Simulation summary

GGA-PBEsol predicts that PbSnIn4Zn2Sr2 in #99 (2 + 2 superlattice) has a formation energy from the elements of -0.31 eV atom⁻¹.
GGA-PBEsol predicts that Sr2InSi in Amm2 has a density of states within about 0.4 eV of the Fermi energy of 0.456 states/eV per atom.
optB88-vdW predicts that IrO2 in Pa-3 has a density of states within about 0.4 eV of the Fermi energy of 0.623 states/eV per atom.
PET-OMat-S (machine-learned potential) gives Sn3Ni2 in #164 an elastic stiffness constant C44 of 3.67 GPa, a maximum zone-centre vibrational frequency of the computational cell of 167.6 cm^-1, a Poisson's ratio (Hill) of 0.439, a longitudinal sound velocity vl (polycrystalline) of 3.387 km s⁻¹, a speed of sound (shear waves, polycrystal) of 1.116 km s⁻¹ and a Debye characteristic temperature from elastic data of 140.6 K.